First-principles data

NiC2N2S2 (C2/m), neutral N_S, 42-site supercell by DD-r2SCANH -> calculated gap between filled and empty levels 1.508 eV, net spin moment of the cell 11 μB, largest spin moment on one atom 1.594 μB
In6PSb5 (Cm), neutral In vacancy (site 5 of 6), 36-atom cell by HSE06 -> calculated gap between filled and empty levels 0.000 eV